* cubic aluminium [Fm-3m], randomly distributed Mg_Al substitutional defects, concentration of 12.0 per 100 host sites: DFT (PBEsol) typical nearest-neighbor distance d(Mg–Mg) 2.92 Å, typical separation of Mg from its nearest Al neighbour 2.87 Å, typical nearest-neighbor distance d(Al–Al) 2.83 Å